Simulation summary

r2SCAN+rVV10 predicts that KLaAg2Sb2 [P-3m1] has a formation energy of -0.72 eV/atom.